Computed values

| crystal | case | theory | remark | result |
|---|---|---|---|---|
| the reaction SiCl2I2* → SiCl2I* + I* on Si-terminated MnP-type RhSi(011) (axes b < a < c) | - | harmonic transition-state theory on r2SCAN+rVV10//rev-vdW-DF2 | the same calculation in rev-vdW-DF2 missed its lab check on barriers | log10 k_fwd (s⁻¹) at 200 °C 10.1; log10 k_fwd (s⁻¹) at 300 °C 10.6; log10 k_fwd (s⁻¹) at 400 °C 10.8; log10 kb (s⁻¹ per site, unit coverages) at 300 °C -3.0; log10 of the probability of reaction per surface impingement from the gas at 300 °C 0.0 |
| surface reaction MoO(OH)_ads → MoO2_ads + H_ads on single-crystal Mo(321) | - | harmonic transition-state theory on r2SCAN+rVV10//rev-vdW-DF2 | the same calculation in rev-vdW-DF2 missed its lab check on barriers | log10 k_fwd (s⁻¹) at 200 °C 9.8; log10 k_fwd (s⁻¹) at 300 °C 10.4; log10 k_fwd (s⁻¹) at 400 °C 10.7; log10 kb (s⁻¹ per site, unit coverages) at 300 °C -3.2 |
| the reaction BCl3* → BCl2* + Cl* on Rh(211) | - | harmonic transition-state theory on r2SCAN+rVV10//rev-vdW-DF2 | the same calculation in rev-vdW-DF2 missed its lab check on barriers; the slab's lower magnetic state isn't used | log10 k_fwd (s⁻¹) at 200 °C 12.2; log10 k_fwd (s⁻¹) at 300 °C 12.3; log10 k_fwd (s⁻¹) at 400 °C 12.4; log10 kb (s⁻¹ per site, unit coverages) at 300 °C 2.8; log10 of the probability of reaction per surface impingement from the gas at 300 °C 0.0 |
| the reaction Si2Cl6* → SiCl2SiCl3* + Cl* on Ni/Si-terminated NiSi(111) precovered with 2.6 Si per nm² | 1.16 nm² cell | harmonic transition-state theory on optB88-vdW//rev-vdW-DF2 | the same calculation in rev-vdW-DF2 missed its lab check on clean surfaces' barriers | log10 k_fwd (s⁻¹) at 200 °C 7.9; log10 k_fwd (s⁻¹) at 300 °C 8.6; log10 k_fwd (s⁻¹) at 400 °C 9.1; log10 kb (s⁻¹ per site, unit coverages) at 300 °C 0.4; log10 of the probability of reaction per surface impingement from the gas at 300 °C -2.6 |